AlCuNi<sub>2</sub> (P4/mmm)
functional: r2SCAN
lowest optical phonon frequency at Γ (imaginary shown as negative): 184.7 cm-1

ZnCdTe<sub>2</sub> (R3m), -1% biaxial strain in the (0001) plane
functional: bond-order (force field)
lowest optical phonon frequency at Γ (imaginary shown as negative): 61.74 cm-1

LuSbO<sub>4</sub> (I4<sub>1</sub>/a)
functional: MACE-MPA-0 (machine-learned potential)
lowest optical phonon frequency at Γ (imaginary shown as negative): 49.59 cm-1

CuCo<sub>4</sub>Ta (F-43m)
functional: EAM (force field)
lowest optical phonon frequency at Γ (imaginary shown as negative): -45.89 cm-1

Zr<sub>6</sub>CBi (R-3)
functional: PBEsol
lowest optical phonon frequency at Γ (imaginary shown as negative): 60.94 cm-1

ScCs<sub>2</sub>I<sub>5</sub> (P4/mmm)
functional: PBEsol
lowest optical phonon frequency at Γ (imaginary shown as negative): 20.95 cm-1
mean high-frequency relative permittivity: 3.782
long-wavelength refractive index n<sub>∞</sub> averaged over polarisation directions: 1.945

Ti<sub>4</sub>SrBa<sub>3</sub>O<sub>10</sub> (I4/mmm)
functional: MACE-MPA-0 (machine-learned potential)
lowest optical phonon frequency at Γ (imaginary shown as negative): 47.69 cm-1

ZnHg<sub>3</sub>S<sub>2</sub>Te<sub>2</sub> (P3m1)
functional: SevenNet-0 (machine-learned potential)
lowest optical phonon frequency at Γ (imaginary shown as negative): 16.22 cm-1